{"compound": "SnSi6CGe6", "space_group": "Cm, monoclinic", "method": "PBEsol", "density of states within about 0.4 eV of the Fermi level [states/eV per atom]": 0.088}
{"compound": "MnSe", "space_group": "P-3m1", "system": "-2% biaxial strain in the (0001) plane", "method": "LDA (VWN)", "largest spin moment on one atom [μB]": 3.801}